Calculated properties

Compound & System & Theory & Remark & Result \\
\hline
4H-SiC & Ta$_\text{i}$ center, 4H host, 1×10²⁰ defects per cm³ in charge state +3, scattering by free electrons and holes omitted & PBEsol (partly with r2SCAN force constants) + T-matrix and Boltzmann transport & the same calculation in r2SCAN missed its lab check on dopants that give free carriers; the defect's scattering is probably a little low; from a small supercell, whose images affect the defect strongly & average phonon-defect scattering rate at 2 THz 6.5 ns⁻¹; average phonon-defect scattering rate at 3 THz 160 ns⁻¹; average phonon-defect scattering rate at 4 THz 410 ns⁻¹; average phonon-defect scattering rate at 6 THz 160 ns⁻¹; average phonon-defect scattering rate at 8 THz 180 ns⁻¹; average phonon-defect scattering rate at 12 THz 210 ns⁻¹ \\
m-ZrO$_2$ & Al$_\text{Zr}$-v$_\text{O}$, charge 0, spin 1/2, on the O site with 3 Zr at a mean 2.09 Å, about C1 symmetry, nucleus: Zr with 7 O at 2.07 to 2.29 Å, 3.4 Å from the atom with the most spin & r2SCAN on HSE06 geometries & hardly checked against measurements for such a metal; the orbital term is left out, and may be large; the isotropic part lacks core polarization; in a test radical the isotropic part was over 25% off the all-electron value & anisotropic component (A∥ − A$_{iso}$)/2 of the ⁹¹Zr hyperfine tensor 0.46 MHz \\
hexagonal La$_2$O$_3$ & Hf$_\text{La}$ center, charge +1, on the O site with 4 La at 2.37 to 2.45 Å, atom: O with 1 Hf at 2.17 Å and 4 La at 2.61 to 2.87 Å, 2.2 Å from the defect & PBEsol ΔSCF on r2SCAN geometries & such values missed their lab check & O 1s core-level shift relative to the same site in the perfect crystal 0.48 eV; O 1s BE shift referenced to the mean over O sites in the pristine host 0.23 eV \\
amorphous ternary oxide containing indium and zinc in a mole ratio of 5 to 1 & O atom (neighbours In at 2.15 Å (which has 5 O), In at 2.19 Å (5 O), In at 2.23 Å (5 O), In at 2.62 Å (5 O); 1.94 Å from the defect) at an O vacancy (charge 0; the missing O was bonded to 4 In; nearest metals In at 2.0 Å, In at 2.1 Å, In at 2.3 Å, In at 2.4 Å and In at 3.5 Å), broadening = 1 eV, energy calibrated to expt. ZnO peak & r2SCAN with a full core hole & such values missed their lab check; a learned potential made the glass; it may ionize in a larger cell & X-ray absorption onset E$_{onset}$ at the O K edge (0.25 Mb criterion) 530.88 eV; O K-edge XAS centroid (528–548 eV) 537.72 eV; photon energy of the 1st of 2 absorption maxima at the oxygen K edge 532.9 eV; absorption peak position E$_{peak}$ at the O K edge (peak 2 of 2) 538.1 eV \\
monoclinic Ga$_2$O$_3$ & vanadium atom occupying a gallium lattice site, charge 0, spin 1, on the Ga site with 6 O at a mean 2.00 Å, about Cs symmetry, nucleus: Ga with 6 O at 1.94 to 2.08 Å, 3.05 Å from the atom with the most spin, mean of 2 alike & r2SCAN on HSE06 geometries & the isotropic part lacks core polarization; in a test radical the isotropic part was over 25% off the all-electron value & isotropic hf interaction constant a of ⁶⁹Ga 59.4 MHz; anisotropic part (A∥ − a$_{iso}$)/2 of the ⁶⁹Ga hyperfine interaction 0.95 MHz \\
adsorbate-free Ru (0001) facet & surface Ru atom (bonded to 9 Ru, and to 2 C and Ni of the adsorbate; 0.1 Å above the adsorbate-free surface's top heavy atom) beside intact adsorbed NiCp2, adsorbed at an areal density of 0.99/nm² & r2SCAN on r2SCAN+rVV10 geometries & partly dissociated, with a bond stretched by over 18% & ground-state partial charge on Ru from Bader analysis 0.07 e; Ru Bader charge (core-hole state, incl. hole charge) -0.22 e \\
Cl-passivated Ge(111) & reaction P(SiH3)3(g) + Cl* → P(SiH3)2* + SiH3Cl(g) (exchange with a surface group; the two bonds swap partners) at a surface Ge atom, 1.25 nm² surface cell & HSE06-D3(BJ)//r2SCAN+rVV10 with a CCSD(T) cluster correction & not checked against measurements & adsorption energy before reaction, E(adsorbed) − E(separated) -0.41 eV; reaction energy with both reactants and products at infinite separation -0.17 eV; energy of reaction from isolated reactants to adsorbed products, before any product desorbs -0.42 eV; desorption energy of the volatile product 0.25 eV \\
bare TiSi$_2$ (001) substrate (C54 phase) & surface Si atom (bonded to 2 Si and 4 Ti, and to Si of the adsorbate; 0.1 Å above the adsorbate-free surface's top heavy atom; one of 2 alike) beside intact adsorbed SiH3, adsorbed at an areal density of 0.64/nm² & r2SCAN+rVV10 & the thin slab distorts; the surface is metastable, as it has a lower form & shortest Si–Si bond length 2.53 angstrom; upper end of the Si–Si bond-length range 2.56 angstrom; smallest bond length d(Si–Ti) 2.54 angstrom; maximum bond distance r$_{max}$(Si–Ti) 2.97 angstrom; Si–Si bond length to the adsorbate 2.33 angstrom \\